First-principles data

## LaYAl₂O₆ (space group I4̄2m, No. 121), (001) biaxial strain, ε = -3%
optB86b-vdW results
calculated smallest direct gap: 3.371 eV

## Co₆HfZr₂Si₆ (space group C2/m, No. 12), (100) biaxial strain, ε = +2%
DFT-PBE results
lattice constant a: 10.23 Å
b-axis lattice constant: 3.813 Å
length of lattice vector c: 11.44 Å
ρ: 7.085 g/cm³
mean NN distance: 2.387 Å
shortest Co–neighbor distance in the first coordination shell: 2.247 Å